| Crystal | Symmetry | Case | Functional | Remark | Result |
|---|---|---|---|---|---|
| Cs4KRb3Hg4Te4 | P222 | - | revM06 | doubtful: it includes the strain energy of another functional's geometry | energy of mixing ΔE$_{mix}$ (reference states: CsRbHgTe and CsKHgTe, both in space group P4222) 2.762 meV atom⁻¹ |
| GaCl | C2/m | two-dimensional (2D) nanosheet, 2-layer | LDA | - | VBM depth below vacuum 4.86 eV |
| AlB$_3$P$_3$As | Pm | neutral B monovacancy (next to 4 P), 32 atoms per supercell | r2SCAN | - | average outward relaxation of the first-neighbor shell around the defect -0.010 Å; maximum atomic displacement in the host lattice 0.452 Å |
| NiWO$_4$(010) surface | P2$_1$/c | thickness t = 9.3 Å | r2SCAN | - | surface energy γ 0.77 J m⁻² |
| Ga4TeS3 | Cm | Se substituting for Te, 1 in 4 | HSE06+D3(BJ) | - | theoretical widest DOS gap near the Fermi level E$_F$ 1.996 eV; theoretical HOMO-LUMO gap 1.996 eV |
| Rb$_2$UO$_4$ | I4/mmm | neutral Rb monovacancy, 35 atoms per supercell | PBEsol | - | average outward relaxation of the first-neighbor shell around the defect 0.080 Å; maximum atomic displacement in the host lattice 0.126 Å |
| Mg2Sc2MnS6 | C2/m | - | r2SCAN | - | highest spin magnetic moment among all atomic sites 4.443 μB |
| Y8O3N3 | C222 | - | MACE-MPA-0 (machine-learned potential) | - | transverse elastic wave velocity in the polycrystal 3.618 km s⁻¹; Debye temperature (elastic) 466.6 K |